DFT results

brookite TiO2 with 1 Te for Ti in 8 formula units (stress-free, space group P1) was studied in r2SCAN+rVV10 (remark: not checked against measurements; the brookite cell's phonons weren't tested), where its shortest lattice constant equals 5.220 Å, its middle lattice constant equals 5.470 Å, its longest lattice constant equals 9.351 Å, its volume per formula unit equals 33.37 Å³ and its largest displacement from an ideal site equals 0.48 Å.

LaTiGe3 in P63/mmc (r2SCAN lattice parameters and atomic positions) was studied in r2SCAN + spin-orbit coupling + Boltzmann transport with a constant relaxation time (remark: the same calculation in r2SCAN missed its lab check on Hall coefficients for a constant mean free path; a component's sign depends on the scattering that is assumed), where its ordinary weak-field Hall coefficient at 295 K (negative if electron-like) (field along a) equals 1.16 ×10⁻¹⁰ m³/C, its ordinary weak-field Hall coefficient at 295 K (negative if electron-like) (field along c) equals -4.49 ×10⁻¹⁰ m³/C and its ordinary weak-field Hall coefficient at 295 K (negative if electron-like) (averaged over directions) equals -0.724 ×10⁻¹⁰ m³/C.

Al,Gd-codoped m-HfO2 (P21/c), 3.12% Al and 3.12% Gd per cation site, compensating V_O on 1.56% of O sites (0 GPa, Hf30AlGdO63 quasirandom supercell, single configuration) was studied in r2SCAN+rVV10, where its effective coordination number of Al equals 4.9, its mean bond length of Al equals 1.905 Å, its effective coordination number of Hf equals 6.6, its mean bond length of Hf equals 2.123 Å, its effective coordination number of Gd equals 6.7 and its mean bond length of Gd equals 2.279 Å.

Within r2SCAN+rVV10, the polar Pca2₁ phase of HfO2 with 9.38 cat.% Ba and compensating vacancies on 4.69% of O sites (0 GPa, Hf29Ba3O61 quasirandom supercell, single configuration) (remark: a more distorted form of the stress-free polar phase is lower) is found to have a mean Born effective charge of Ba of 2.91 e, a mean Born effective charge of Hf of 5.12 e and a mean Born effective charge of O of -2.58 e.

Within r2SCAN ΔSCF on HSE06 geometries, an O atom (bonded to 1 Si at 1.59 Å and 1 Al at 1.78 Å with an angle of 132°; 2.7 Å from the defect's centre; 1.3 Å into the amorphous SiO2 from the interface) at an O vacancy (charge 0; 1.2 Å into the amorphous Al2O3 from the interface) in a stack of amorphous Al2O3 on amorphous SiO2 (remark: atoms' shifts narrowly missed their lab check; one small model of the interface; includes this model's interface dipole) is found to have a core-level O 1s binding-energy shift (relative to the mean line inside the amorphous Al2O3 without the defect) of -1.12 eV.

Within harmonic transition-state theory on RPBE//rev-vdW-DF2, the reaction Cu(cyclo[CCH2CH2CHCHCH2CH2CH])(hfac)* → Cu(hfac)* + cyclo[CCH2CH2CHCHCH2CH2CH]* on Al-terminated θ-CuAl2(001) (hfac: hexafluoroacetylacetonate) (remark: the saddle has no imaginary mode on a rigid slab) is found to have a log10 of the backward rate constant in s⁻¹ (300 °C, per site at unit coverages) of -2.3.

the loss of H⁺ from [In(C2H4NO2)(H2O)4]²⁺ to form [In(C2H4NO2)(OH)(H2O)3]⁺ in aqueous solution (ligand, in any protonation state: glycinate) was studied in PBE0-D3(BJ)/SMD//B3LYP-D4 with no outer waters and a literature proton hydration energy (remark: the same calculation in ωB97M-V/SMD missed its lab check; the method's mean absolute error on like measurements is 4.1 log units), where its pKa at 25 °C equals 2.5.

Within rev-vdW-DF2, Mo((CH3)3CN)(N(CH3)2) adsorbed on Si-terminated Mo3Si(110) (remark: this method missed its lab check) is found to have a formation energy (against Mo(s), CH4(g), NH3(g) and H2(g)) of 3.22 eV.

Within r2SCAN, an O atom (bonded to 1 In, 1 Ga and 2 Zn; 2.97 Å from the defect) at interstitial H (charge -1; as H on metal; nearest metals Zn at 1.7 Å, In at 1.9 Å, Zn at 2.8 Å, Zn at 2.9 Å and Zn at 3.2 Å) in amorphous mixed oxide of indium, gallium and zinc in the atomic proportions 1:3:6 (remark: such values missed their lab check; a learned potential made the glass; usually not the lowest form at this charge) is found to have a quadrupole coupling C_Q of ¹⁷O of -2.16 MHz and a field-gradient asymmetry η of 0.14.

Within HSE06//r2SCAN+rVV10, the removal of one surface atom as TiCl4(g) on clean (101) surface of anatase TiO2 with 2.6 O nm⁻² exchanged for Cl at a ratio of 2 Cl per O (1.16 nm² slab cell) (remark: not checked against measurements; an upper bound) is found to have a removal energy (at the easiest site found, with any ligands taken from the surface) of 4.74 eV.

the gas-phase reaction Mg(iPr)2 → Mg(iPr) + iPr was studied in r2SCAN-D4//PBE0-D3(BJ) (remark: not checked against measurements), where its bond dissociation enthalpy at 298 K equals 170.2 kJ/mol.

Within PBEsol, randomly distributed substitutional P on Si sites in NiSi2 in Fm-3m (defect-to-lattice-site ratio 12.1:100, corresponding to 18% of the silicon positions) is found to have a shortest distance from P to the nearest P of 2.69 Å, a shortest distance from P to the nearest Ni of 2.29 Å, a shortest distance from P to the nearest Si of 2.60 Å, a shortest distance from Ni to the nearest Ni of 3.73 Å, a shortest distance from Ni to the nearest Si of 2.30 Å and a shortest distance from Si to the nearest Si of 2.62 Å.

SiH3 adsorbed on Mo(110) precovered with 1.7 (CH3)3CN per nm² (1.75 nm² cell) was studied in RPBE//rev-vdW-DF2 (remark: the same calculation in rev-vdW-DF2 missed its lab check on clean surfaces; an adsorbed state may be short-lived), where its formation energy (against SiH4(g) and H2(g)) equals -1.63 eV.

a t-ZrO2 (110) slab in vacuum (P42/nmc, 6 cation layers) (indices based on a 3.6 × 3.6 × 5.2 Å unit cell, -1.5% in-plane biaxial strain, no adsorbates) was studied in one-shot HSE06 on r2SCAN+rVV10 orbitals and geometries (remark: not checked against measurements; it may have no barrier to the lower form; only metastable; the k-mesh can miss a band edge), where its electron affinity (from the bulk band edge, mean of both faces) equals 3.19 eV.

Within LDA, In-doped wurtzite GaN with In on 16.7% of cation sites (film orientation (0001), 0% biaxial strain, Ga40In8N48 simulation cell, one quasi-random structure) (remark: the same calculation in HSE06 missed its lab check) is found to have a computed band gap (counting any defect levels) of 1.5 eV.

zinc blende Al0.75Sc0.25N doped with 2.08% Y on the cation sites (0 GPa, Al35Sc12YN48 quasirandom supercell, single configuration) was studied in r2SCAN+rVV10, where its mean Bader charge of Al equals 2.48 e, its mean Bader charge of Sc equals 1.86 e, its mean Bader charge of Y equals 1.93 e and its mean Bader charge of N equals -2.32 e.